{"compound": "3C-carborundum", "space_group": "F-43m, no. 216", "system": "Ga dopant on a Si site, spin state with total moment 1 μB for defect charge 0 and 0 μB for defect charge -1", "method": "HSE06 + one-dimensional multiphonon theory", "remark": "from an extrapolated curve; near or past the s-wave limit, so it only shows fast capture; such values missed their lab check badly, and real capture can be far faster", "hole trapping cross-section at 300 K, direct multiphonon mechanism, trap charge -1 before capture [cm²]": 7.3e-13, "hole trapping cross-section at 150 K, direct multiphonon mechanism, trap charge -1 before capture [cm²]": 1.4e-12, "hole trapping cross-section at 450 K, direct multiphonon mechanism, trap charge -1 before capture [cm²]": 4.8e-13, "hole capture coefficient C_p at 300 K by direct multiphonon capture, initial charge state -1 [cm³/s]": 6.5e-06, "activation energy of the hole capture cross section near 300 K for charge state -1 [eV]": -0.03}
{"compound": "α-aluminium oxide", "space_group": "R-3c, no. 167", "system": "Ga–vacancy complex (Ga_Al–V_O), spin state with total moment 1 μB for defect charge -1 and 0 μB for defect charge -2", "method": "r2SCAN + one-dimensional multiphonon theory with HSE06 coupling", "remark": "a lower electronic state was found; depends on where the coupling is taken; such values missed their lab check badly, and real capture can be far faster", "direct non-radiative multiphonon capture cross-section for electrons at 300 K, defect initially in charge state -1 [cm²]": 8.3e-19}